Calculated properties

compound	case	functional	remark	log10 of the W(110)/Si₃N₄ uptake rate ratio at 150 °C	log10 of the W(110)/Si₃N₄ uptake rate ratio at 250 °C	log10 of the W(110)/Si₃N₄ uptake rate ratio at 350 °C
pristine W(110) compared with an amorphous Si₃N₄ surface carrying 4.3 NH₂ and 4.3 NH groups per nm²	initial uptake of tetrakis(dimethylamido)hafnium after the inhibitor aniline (100 Pa; a layer with a one-molecule gap in each cell wherever it stays), P_prec = 10 Pa	transition-state theory on optB88-vdW//r2SCAN+rVV10 (no better than guessing on published processes)	r2SCAN+rVV10 missed its lab check on sticking probabilities; first steps on ideal surfaces, not a film's selectivity; one patch of a glass that a learned potential made; the slab has a lower form; this approach missed its lab check on selectivity; uptake on W(110) may be too high	0.3	1.9	3.3